Calculated properties

r2SCAN+rVV10 run on C12H15Cl2NO2S (Cc, no. 9) finished: electron mass parallel to the c-axis = 17 m_e, electron m* (∥ b) = 26 m_e